Computed values

Task: estimate the r2SCAN result for an O vacancy with added N near the interface of amorphous HfO2 on amorphous Al2O3 (0.1 Å into the amorphous Al2O3 from interface 1) (remark: one site in one model; a nearby site is lower; a lower state of another sort isn't counted; not checked against measurements).
Answer: energy released on binding a free N atom, with the defect in charge state +1 both before and after 5.26 eV